{"formula": "yttrium zirconate", "sg": "C2/m, No. 12", "xc": "DFT (PBEsol)", "mean distance from Y to its 6 nearest neighbours [Å]": 2.274}
{"formula": "W4LuY3N12", "sg": "C2, No. 5", "xc": "hybrid DFT (HSE06)", "mean distance from Y to its 6 nearest neighbours [Å]": 2.403, "mean distance from Lu to its 6 nearest neighbours [Å]": 2.337}
{"formula": "Y2Sc2Sb3Te", "sg": "Cmmm", "xc": "DFT (r2SCAN)", "mean distance from Y to its 6 nearest neighbours [Å]": 3.033}
{"formula": "Ru2Y5O12", "sg": "C2/m, No. 12", "xc": "DFT (PBEsol)", "mean distance from Y to its 6 nearest neighbours [Å]": 2.299}